Calculated properties

otherwise H-terminated 4H-SiC(0001), reaction CH3* + H* → CH4(g) (recombinative desorption) at two neighbouring top atoms (Si-CH3 and Si-H), calculated in a cell of 0.98 square nanometers
functional: rev-vdW-DF2//r2SCAN+rVV10
remark: r2SCAN+rVV10 missed its lab check on barriers; a spin crossing wasn't calculated
E_a: 3.18 eV
reverse activation energy relative to the adsorbed products: 0.16 eV

a 3-layer stack of α-In2Se3 (fourfold side down) in AbBcA BcCaB CaAbC stacking, sites lettered from the bottom, anions in capitals
functional: r2SCAN+rVV10
remark: not checked against measurements
magnitude of the electrostatic potential step across a lone α-In2Se3 layer on this lattice: 1.364 V

ferroelectric LiNbO3 [R3c], interstitial Mo
functional: DD-RSH-CAM
closest molybdenum–oxygen distance, charge state +2: 2.05 Å
closest molybdenum–oxygen distance, charge state +1: 2.05 Å
closest molybdenum–oxygen distance, charge state 0: 2.09 Å

wurtzite GaN, Fe atom occupying a Ga lattice site complexed with a H interstitial, charge +1, spin 5/2, about C3v symmetry, nucleus: Ga with 4 N at 1.90 to 2.01 Å and 1 Fe at 2.65 Å, 2.65 Å from the atom with the most spin, mean of 3 alike
functional: HSE06 hybrid DFT
remark: the sign means little, as η is near 1
⁶⁹Ga nuclear quadrupole coupling eQV_zz/h: -24.8 MHz
EFG asymmetry (V_xx − V_yy)/V_zz: 0.99

dissociative electron capture by gaseous SnCl2(C2H4) to give SnCl(C2H4) + Cl⁻
functional: PBE0-D3(BJ)//ωB97X-D3(BJ)
remark: not checked against measurements
reaction threshold energy from thermochemistry at 0 K: 0.14 eV

monoclinic P21/c ZrO2 doped with 3.12% Ce on the cation sites, σ = 0, single SQS configuration, Zr31CeO64
functional: HSE06 on r2SCAN+rVV10 geometries
remark: not checked against measurements
energy difference from the polar Pca2_1 phase, E − E(Pca2_1): -55.7 meV per formula unit

As substituting for N at the 180° domain wall on (11-20) in wurtzite AlN, armchair inversion domain wall, charge state q = 0, areal defect density 1/(107 Å²), flat-wall motion
functional: PBEsol on r2SCAN+rVV10 geometries
remark: not checked against measurements
migration barrier for the domain-wall step through the defect, easier direction: 1.622 eV
E_b (wall step through the defect, harder direction): 1.622 eV
maximum cumulative energy rise as the domain wall passes the defect, easier direction: 2.048 eV
overall activation energy for the domain wall to cross the defect, harder direction: 2.048 eV
domain-wall motion barrier without the defect, for the same wall area: 1.873 eV

amorphous SiO2 with 4.1 OH per nm², reaction Ru(PhEt)(Et-chd) → Ru(PhEt)* + Et-chd (Ru(PhEt)(Et-chd) = (1-ethyl-1,4-cyclohexadiene)(ethylbenzene)ruthenium) at a full inhibitor layer of bis(dimethylamino)dimethylsilane (bound by SiMe2(NMe2)2 + H* → SiC4H12N* + C2H7N; 2.1 per nm²), 1.45 nm² cell
functional: HSE06-D3(BJ)//r2SCAN+rVV10
remark: not checked against measurements; from a constrained structure, not a true saddle; one patch of a glass that a learned potential made; the slab has a lower form; the true top may be higher
ΔE‡ relative to the separated reactants: 2.21 eV
reaction barrier from the adsorbed state: 3.14 eV
E_TS(inhibited) − E_TS(uninhibited), each at its best site: 1.84 eV

indium zinc oxide (amorphous, 1 In per 5 Zn), In atom (bonded to 5 O; to 6 O without the defect; 3.20 Å from the defect) at interstitial H (charge -1; as H on metal; nearest metals Zn at 1.7 Å, Zn at 1.9 Å, In at 2.5 Å, Zn at 2.6 Å and Zn at 2.7 Å)
functional: r2SCAN meta-GGA
remark: such values missed their lab check, which had only other elements; a learned potential made the glass; usually not the lowest form at this charge
C_Q (e²qQ/h) of ¹¹⁵In: 135 MHz
electric-field-gradient (EFG) asymmetry η: 0.21

wurtzite AlN with B on 12.5% of the cation sites and Y on 12.5% of the cation sites, stress-free, one quasi-random Al36B6Y6N48 cell
functional: HSE06 hybrid DFT
static dielectric constant in the c-plane, strain-clamped: 9.66
clamped static relative permittivity along the c axis: 11.12

gaseous BCl(NMe2), name: chloro(dimethylamido)boron
functional: B2GP-PLYP-D3(BJ)//ωB97X-D3(BJ)
remark: not checked against measurements
ionization energy without geometry relaxation: 7.83 eV
IE_ad: 6.35 eV
vertical electron affinity EA_v: 0.02 eV
adiabatic electron affinity: 0.44 eV
E(neutral) − E(anion) at the anion's equilibrium geometry: 1.02 eV

Ru(0001) (clean surface), reaction Ta(NMe2)5 → C10H29N5Ta* + H* (by C-H scission; Ta(NMe2)5 = pentakis(dimethylamido)tantalum) at a full inhibitor layer of (dimethylamino)trimethylsilane (bound by SiMe3(NMe2) → SiC5H14N* + ½ H2; 1.9 per nm²), less one molecule per cell,, cell footprint 1.57 nm²
functional: r2SCAN+rVV10
remark: not checked against measurements
ΔE‡ relative to the separated reactants: -0.61 eV
reaction barrier from the adsorbed state: 0.86 eV
E_TS(inhibited) − E_TS(uninhibited), each at its best site: 1.54 eV
reaction energy from the separated reactants to the adsorbed products: -1.70 eV

YPtAs [P63/mmc], DFT-r2SCAN optimised crystal structure
functional: LAK + Boltzmann transport with a constant mean free path
remark: not checked against measurements
orbital MR (B ⊥ I, Bλ = 100 T nm, three-axis average): 0.77 %
orbital MR (B ⊥ I, Bλ = 1000 T nm, three-axis average): 25 %
longitudinal orbital MR (three-axis average, field × mean free path = 100 T nm): 0.24 %
longitudinal orbital MR (three-axis average, field × mean free path = 1000 T nm): 6.3 %

α-Al2O3 [R-3c], P atom occupying an Al lattice site, spin magnetic moments of 1 and 0 μB in charge states -3 and -4, respectively
functional: HISS
remark: one charge is never the lowest (negative U); an unsure charge correction; this method missed its lab check
ε(-3/-4) − E_v: 7.76 eV
E_c − ε(-3/-4): 1.69 eV

amorphous In-Ga-Zn oxide (In:Ga:Zn = 1:3:2), Ga atom (bonded to 3 O and 1 H; to 4 O without the defect; 1.73 Å from the defect) at an O vacancy holding one H (charge +1; as H on metal; the missing O was bonded to 3 Ga; nearest metals Ga at 1.7 Å, Ga at 2.0 Å, Ga at 2.2 Å, Ga at 3.5 Å and Ga at 3.5 Å)
functional: LAK on r2SCAN geometries
remark: such values missed their lab check; a learned potential made the glass
quadrupole interaction constant C_Q of the ⁷¹Ga nucleus: 36.9 MHz

aqueous-phase oxidation of the silicon–hydrogen bond in Si(OH)3-H by peroxyacetic acid, stepwise oxidative pathway, 1 M etchant, 3 added explicit waters
functional: r2SCAN-D4/SMD//B3LYP-D4
remark: this method missed its lab check
free energy of the pre-reaction complex with respect to the isolated reactants at 25 °C: 4.9 kJ/mol
ΔG for forming the first intermediate, an adduct, from the separate reactants at 25 °C: 51.1 kJ/mol
Gibbs free energy change from the isolated reactants to the second transition state (involving 2 H transfers) at 25 °C: 50.0 kJ/mol
relative free energy at 25 °C of the adduct formed as the second intermediate, with the sum of the isolated reactants set to zero: 36.6 kJ/mol
Gibbs energy of the third transition state relative to the separated reactants (H-O forms, Si-H breaks, O-O breaks and 2 H transfers, 25 °C): 45.3 kJ/mol
relative Gibbs energy of the post-reaction complex (25 °C, separated reactants as zero): -438.6 kJ/mol